| formula | symmetry | system | functional | remark | formation energy [eV] |
|---|---|---|---|---|---|
| Cu2RhSe4 | P2/m | neutral N interstitial, 28-atom cell, from the pure elements | BEEF-vdW | doubtful: it includes the strain energy of another functional's geometry | 2.91 |
| Mg4YPt2 | P42/mnm | neutral Pt vacancy, 28-atom cell, from the pure elements | DFT-r2SCAN | - | 2.87 |
| La<sub>5</sub>Co<sub>2</sub>Ge | Fmmm | neutral germanium vacancy (V<sub>Ge</sub>), 32-atom cell, chemical potentials of the pure elements | r2SCAN+rVV10 | - | 2.69 |
| SrSnP2O8 | P-3 | neutral O vacancy (2-fold site), 36-atom cell, from the pure elements | SevenNet-0 (machine-learned potential) | - | 4.25 |
| ordered In<sub>0.375</sub>Ga<sub>0.25</sub>Al<sub>0.375</sub>As | P222 | neutral arsenic vacancy (V<sub>As</sub>) (next to 2 Al, 1 Ga and 1 In), 32-atom cell, chemical potentials of the pure elements | r2SCAN+D3(BJ)-ATM | - | 3.50 |
| BaPt<sub>4</sub>Al<sub>6</sub> | P-6m2 | neutral aluminum self-interstitial (Al<sub>i</sub>), 33-atom cell, chemical potentials of the pure elements | DFT-PBEsol | - | 2.54 |
| MnNi<sub>6</sub>Zn | P-6m2 | neutral hydrogen interstitial (H<sub>i</sub>), 24-atom cell, chemical potentials of the pure elements | DFT-PBEsol | - | -0.27 |
| Mg2YAg | Cmcm | neutral Ag-on-Mg antisite, 32-atom cell, from the pure elements | DFT-PBEsol | - | -0.08 |
| Ti<sub>3</sub>Nb<sub>2</sub>Ge<sub>3</sub> | P6<sub>3</sub>/mcm | neutral niobium-on-titanium antisite (Nb<sub>Ti</sub>), 32-atom cell, chemical potentials of the pure elements | DFT-r2SCAN | - | 0.52 |
| Sc<sub>4</sub>CSe<sub>3</sub> | Cmmm | neutral selenium self-interstitial (Se<sub>i</sub>), 32-atom cell, chemical potentials of the pure elements | DFT-PBEsol | - | 1.95 |
| Pd6AgSb | P4/mmm | neutral Sb-on-Ag antisite, 32-atom cell, from the pure elements | DFT-HSE06 | doubtful: it includes the strain energy of another functional's geometry | -2.12 |
| Rh<sub>5</sub>NiIn<sub>6</sub> | P2/m | neutral indium vacancy (V<sub>In</sub>) (next to 6 In, 1 Ni and 7 Rh), 24-atom cell, chemical potentials of the pure elements | optB88-vdW | doubtful: it includes the strain energy of another functional's geometry | 1.43 |
| Au<sub>4</sub>In<sub>3</sub>Sb | I4/mmm | neutral gold-on-antimony antisite (Au<sub>Sb</sub>), 32-atom cell, chemical potentials of the pure elements | DFT-HSE06 | doubtful: it includes the strain energy of another functional's geometry | 0.66 |
| ZrSnS<sub>3</sub>Te | P3m1 | neutral lithium interstitial (Li<sub>i</sub>), 24-atom cell, chemical potentials of the pure elements | r2SCAN+D3(BJ) | - | -1.71 |
| CuInHfO<sub>4</sub> | Pmc2<sub>1</sub> | neutral oxygen vacancy (V<sub>O</sub>) (next to 2 Cu and 1 Hf), 28-atom cell, chemical potentials of the pure elements | DFT-r2SCAN | - | 3.74 |
| Pd<sub>6</sub>Ag<sub>5</sub>Sn | P2/m | neutral palladium-on-silver antisite (Pd<sub>Ag</sub>) (next to 2 Ag, 8 Pd and 2 Sn), 24-atom cell, chemical potentials of the pure elements | DFT-HSE06 | doubtful: it includes the strain energy of another functional's geometry | -0.06 |